DFT results

Bi₂Sb₂SeTe₅, 2D slab | PBE (remark: doubtful) | orientationally averaged effective hole mass (harmonic average) 1.001 m₀
MgCdZn₂O₄ (space group Cm) | PBE | electron effective mass 0.17 m₀
Ti4AlN3 (space group P63/mmc), -2% biaxial strain in the (0001) plane | PBEsol | strain-induced change in total energy 13.41 meV atom⁻¹ | average of the two in-plane principal stresses (tension taken as positive) -10.28 GPa
spinel cobalt rhodium oxide, -2.25% biaxial strain in the (001) plane, other dimensions held | PET-OMat-S (machine-learned potential) | strain-induced change in total energy 14.16 meV atom⁻¹ | average of the two in-plane principal stresses (tension taken as positive) -9.274 GPa